First-principles data

melt-quenched amorphous InGaZnO4 (quench rate 270 K/ps), O atom (bonded to 2 Ga and 1 Zn; 3.64 Å from the defect) at an O vacancy (charge +2; the missing O was bonded to 1 In and 2 Ga; nearest metals Ga at 2.1 Å, In at 2.2 Å, Ga at 2.4 Å, Zn at 3.0 Å and Ga at 3.0 Å)
functional: r²SCAN
remark: not checked against measurements; a learned potential made the glass; includes a lasting rearrangement of the glass; without the cell's charged background, about 0.2 eV higher per unit of positive charge; with the core hole its sign may differ
initial-state O 1s binding-energy shift (relative to its element's mean in the defect-free film): 0.30 eV
initial-state O 1s binding-energy shift (relative to the same atom without the defect): 0.08 eV

glassy Ga2O3, O atom (bonded to 3 Ga; 3.58 Å from the defect) at interstitial H (charge -1; as H on metal; nearest metals Ga at 1.7 Å, Ga at 1.8 Å, Ga at 2.6 Å, Ga at 3.2 Å and Ga at 3.4 Å)
functional: r²SCAN
remark: not checked against measurements; a learned potential made the glass; usually not the lowest form at this charge; without the cell's charged background, about 0.2 eV higher per unit of positive charge; with the core hole its sign may differ
initial-state O 1s binding-energy shift (relative to its element's mean in the defect-free film): 0.34 eV
initial-state O 1s binding-energy shift (relative to the same atom without the defect): 0.06 eV

amorphous In-Ga-Zn oxide (In:Ga:Zn = 3:1:2), O atom (bonded to 1 In, 1 Ga and 2 Zn; 3.12 Å from the defect) at an O vacancy holding two H (charge 0; as two H on metals; the missing O was bonded to 1 In, 1 Ga and 2 Zn; nearest metals Zn at 1.9 Å, Ga at 1.9 Å, Zn at 2.2 Å, In at 2.8 Å and Ga at 3.4 Å)
functional: r²SCAN
remark: not checked against measurements; a learned potential made the glass; with the core hole its sign may differ
initial-state O 1s binding-energy shift (relative to its element's mean in the defect-free film): 0.27 eV
initial-state O 1s binding-energy shift (relative to the same atom without the defect): -0.20 eV

glassy In2O3, O atom (bonded to 4 In; 3.67 Å from the defect) at an O vacancy (charge +2; the missing O was bonded to 3 In; nearest metals In at 2.5 Å, In at 2.7 Å, In at 2.8 Å, In at 2.9 Å and In at 3.6 Å)
functional: r²SCAN
remark: not checked against measurements; a learned potential made the glass; without the cell's charged background, about 0.2 eV higher per unit of positive charge; with the core hole its sign may differ
initial-state O 1s binding-energy shift (relative to its element's mean in the defect-free film): 0.18 eV
initial-state O 1s binding-energy shift (relative to the same atom without the defect): 0.18 eV

amorphous In-Zn oxide (In:Zn = 1:5), O atom (bonded to 3 In and 1 Zn; 2.89 Å from the defect) at an O vacancy holding two H (charge +2; as one H on metal and a hydroxyl; the missing O was bonded to 1 In and 3 Zn; nearest metals Zn at 1.9 Å, Zn at 2.2 Å, In at 2.3 Å, Zn at 2.8 Å and Zn at 3.1 Å)
functional: r²SCAN
remark: not checked against measurements; a learned potential made the glass; without the cell's charged background, about 0.2 eV higher per unit of positive charge; with the core hole its sign may differ
initial-state O 1s binding-energy shift (relative to its element's mean in the defect-free film): 0.02 eV
initial-state O 1s binding-energy shift (relative to the same atom without the defect): 0.03 eV

amorphous GaZnO_x (Ga/Zn = 2/1), O atom (bonded to 3 Ga and 1 Zn; 2.96 Å from the defect) at interstitial H (charge +1; as a hydroxyl; nearest metals Ga at 2.4 Å, Ga at 2.5 Å, Zn at 2.8 Å, Zn at 2.9 Å and Zn at 3.3 Å)
functional: r²SCAN
remark: not checked against measurements; a learned potential made the glass; includes a lasting rearrangement of the glass; without the cell's charged background, about 0.2 eV higher per unit of positive charge; with the core hole its sign may differ
initial-state O 1s binding-energy shift (relative to its element's mean in the defect-free film): -0.08 eV
initial-state O 1s binding-energy shift (relative to the same atom without the defect): 0.41 eV

non-crystalline In–Ga–Zn oxide with [In]:[Ga]:[Zn] = 5:1:6, O atom (bonded to 2 In and 2 Zn; 3.74 Å from the defect) at an O vacancy holding two H (charge +2; as one H on metal and a hydroxyl; the missing O was bonded to 2 In and 1 Ga; nearest metals Ga at 1.7 Å, In at 2.1 Å, Zn at 3.2 Å, In at 3.3 Å and Zn at 3.4 Å)
functional: r²SCAN
remark: not checked against measurements; a learned potential made the glass; without the cell's charged background, about 0.2 eV higher per unit of positive charge; with the core hole its sign may differ
initial-state O 1s binding-energy shift (relative to its element's mean in the defect-free film): 0.01 eV
initial-state O 1s binding-energy shift (relative to the same atom without the defect): 0.00 eV

amorphous In-Ga-Zn oxide (In:Ga:Zn = 1:1:2), O atom (bonded to 2 Ga and 1 Zn; 3.24 Å from the defect) at an O vacancy (charge +2; the missing O was bonded to 2 Ga and 1 Zn; nearest metals Zn at 1.9 Å, Ga at 2.2 Å, Zn at 2.5 Å, Zn at 2.6 Å and Ga at 2.9 Å)
functional: r²SCAN
remark: not checked against measurements; a learned potential made the glass; includes a lasting rearrangement of the glass; without the cell's charged background, about 0.2 eV higher per unit of positive charge; with the core hole its sign may differ
initial-state O 1s binding-energy shift (relative to its element's mean in the defect-free film): 0.07 eV
initial-state O 1s binding-energy shift (relative to the same atom without the defect): 0.31 eV

amorphous In-Zn oxide (In:Zn = 5:1), O atom (bonded to 3 In and 1 Zn; 3.80 Å from the defect) at interstitial H (charge +1; as a hydroxyl; nearest metals In at 2.6 Å, In at 2.7 Å, In at 2.9 Å, In at 3.0 Å and In at 3.2 Å)
functional: r²SCAN
remark: not checked against measurements; a learned potential made the glass; without the cell's charged background, about 0.2 eV higher per unit of positive charge; with the core hole its sign may differ
initial-state O 1s binding-energy shift (relative to its element's mean in the defect-free film): 0.19 eV
initial-state O 1s binding-energy shift (relative to the same atom without the defect): 0.10 eV

amorphous In-Ga-Zn oxide (In:Ga:Zn = 3:1:1), O atom (bonded to 4 In; 3.32 Å from the defect) at an O vacancy holding one H (charge -1; as H on metal; the missing O was bonded to 2 In and 2 Zn; nearest metals Ga at 1.6 Å, In at 1.6 Å, Zn at 2.1 Å, Ga at 3.2 Å and Zn at 3.4 Å)
functional: r²SCAN
remark: not checked against measurements; a learned potential made the glass; it may ionize in a larger cell; metals trap two of the electrons, and in HSE06 such forms are almost never as stable as charge +1; without the cell's charged background, about 0.2 eV higher per unit of positive charge; with the core hole its sign may differ
initial-state O 1s binding-energy shift (relative to its element's mean in the defect-free film): -0.02 eV
initial-state O 1s binding-energy shift (relative to the same atom without the defect): -0.28 eV

amorphous InGaO_x (In/Ga = 3/1), O atom (bonded to 3 In; to 4 In without the defect; 3.52 Å from the defect) at interstitial H (charge +1; as a hydroxyl; nearest metals In at 2.7 Å, In at 2.8 Å, In at 2.8 Å, Ga at 3.0 Å and In at 3.2 Å)
functional: r²SCAN
remark: not checked against measurements; a learned potential made the glass; includes a lasting rearrangement of the glass; without the cell's charged background, about 0.2 eV higher per unit of positive charge; with the core hole its sign may differ
initial-state O 1s binding-energy shift (relative to its element's mean in the defect-free film): -0.54 eV
initial-state O 1s binding-energy shift (relative to the same atom without the defect): 0.12 eV

non-crystalline In–Ga–Zn oxide with [In]:[Ga]:[Zn] = 4:2:3, O atom (bonded to 1 Ga and 2 Zn; 2.40 Å from the defect) at interstitial H (charge -1; as a hydroxyl; nearest metals Zn at 2.4 Å, Zn at 2.4 Å, Ga at 2.5 Å, Zn at 2.6 Å and Ga at 2.8 Å)
functional: r²SCAN
remark: not checked against measurements; a learned potential made the glass; it may ionize in a larger cell; metals trap two of the electrons, and in HSE06 such forms are almost never as stable as charge +1; without the cell's charged background, about 0.2 eV higher per unit of positive charge; with the core hole its sign may differ
initial-state O 1s binding-energy shift (relative to its element's mean in the defect-free film): -0.50 eV
initial-state O 1s binding-energy shift (relative to the same atom without the defect): -0.57 eV